Simulation summary

compound  space group  case  functional  remark  result  expt.
ordered In0.8Ga0.2P  Imm2  -  LAK  -  hole mass (harmonic mean over directions) 0.264 m_e  -
ordered Al0.5Ga1.5O3  Cm  +2% [001] uniaxial strain  GGA-PBE  -  hole mass (harmonic mean over directions) 3.443 m_e; energy relative to the unstrained cell 2.849 meV/atom; uniaxial stress, positive in tension 4.458 GPa  -
ideal beta-cristobalite silica  -  +1.2% [001] uniaxial strain  GGA-PBE  doubtful  hole mass (harmonic mean over directions) 1.404 m_e  -
Ga2In3ScN6  Cm  keeping the ScIn3Al2N6 lattice  GGA-PBEsol  doubtful  hole mass (harmonic mean over directions) 1.221 m_e  -
In2Sc5N7  I4/mmm  (110) in-plane biaxial strain of -1%  GGA-PBE  doubtful: the gap is so narrow that the bands may be inverted  hole mass (harmonic mean over directions) 0.387 m_e  -
TaPb2BiO6  Fm-3m  -  GGA-PBE  -  hole mass (harmonic mean over directions) 0.337 m_e  -
ordered ZnS0.2Se0.6Te0.2  Imm2  ε_biax = +3% in the (001) plane, all other strains zero  GGA-PBEsol  -  hole mass (harmonic mean over directions) 0.223 m_e; energy relative to the unstrained cell 16.21 meV/atom; mean in-plane stress, positive in tension 3.717 GPa  -
ordered Hf0.75Zr0.25O2  Pmm2  (100) in-plane biaxial strain of -1.2%  GGA-PBE  doubtful  hole mass (harmonic mean over directions) 1.221 m_e  -
sulvanite-type copper tantalum selenide  P-43m  -  r²SCAN  -  hole mass (harmonic mean over directions) 0.649 m_e  -
Cd3Zn3S5Se  P3m1  -  r²SCAN  -  hole mass (harmonic mean over directions) 0.423 m_e  -
BiSb3Te6  -  sheet, +1% biaxial strain in its plane  GGA-PBE  -  hole mass (harmonic mean over directions) 0.506 m_e; energy relative to the unstrained cell 1.181 meV/atom; mean in-plane stress, positive in tension 0.689 N/m  -
layered α-lithium aluminate  -  (0001) in-plane biaxial strain of +1.5%  PBEsol+D3(BJ)  -  hole mass (harmonic mean over directions) 1.706 m_e; energy relative to the unstrained cell 5.279 meV/atom; mean in-plane stress, positive in tension 7.176 GPa  -
beta-lithium sulfate  P2_1/c  -1.5% [010] uniaxial strain  r²SCAN  doubtful  hole mass (harmonic mean over directions) 6.092 m_e  -
LaTeCl  P4/nmm  -1.2% [110] uniaxial strain  SCAN  -  hole mass (harmonic mean over directions) 0.470 m_e; energy relative to the unstrained cell 1.333 meV/atom; uniaxial stress, positive in tension -1.204 GPa  -
TiSiC2  P3m1  -  GGA-PBE  doubtful  hole mass (harmonic mean over directions) 1.303 m_e  -
Ga2PAs  Cmm2  -3% uniaxial strain along [100]  GGA-PBEsol  -  hole mass (harmonic mean over directions) 0.148 m_e; energy relative to the unstrained cell 8.170 meV/atom; uniaxial stress, positive in tension -4.040 GPa  -
Sc2Ge2Te5  P-3m1  -  rev-vdW-DF2  -  hole mass (harmonic mean over directions) 0.644 m_e  -
zincite (zinc oxide)  -  +2% [1-100] uniaxial strain  PW91  -  hole mass (harmonic mean over directions) 0.473 m_e; energy relative to the unstrained cell 1.365 meV/atom; uniaxial stress, positive in tension 2.060 GPa  unstrained ZnO (P63mc): hole mass 0.59 m_e (overall value)
silver antimony sulfide  R3m  -  GGA-PBE  -  hole mass (harmonic mean over directions) 0.650 m_e; shear modulus (Hill average) 14.14 GPa; Young's modulus (Hill average) 38.96 GPa; elastic constant C11 70.90 GPa; elastic constant C12 33.37 GPa  -
Ga2InPAs2  Imm2  ε_biax = -3% in the (001) plane, all other strains zero  LDA  -  hole mass (harmonic mean over directions) 0.111 m_e; energy relative to the unstrained cell 22.42 meV/atom; mean in-plane stress, positive in tension -5.503 GPa  -
InYBa2Se5  Cmc2_1  ε_biax = +1% in the (001) plane, all other strains zero  LDA  -  hole mass (harmonic mean over directions) 0.498 m_e  -
YScN2  P3m1  keeping the ScInN2 lattice  LDA (VWN)  -  hole mass (harmonic mean over directions) 2.043 m_e  -
BeHgCdTe3  P3m1  -1.5% [1-100] uniaxial strain  RPBE  -  hole mass (harmonic mean over directions) 0.166 m_e  -
antimony trisulfide  R-3m  -  PBE+D3(BJ)  doubtful: the gap is so narrow that the bands may be inverted  hole mass (harmonic mean over directions) 0.261 m_e  -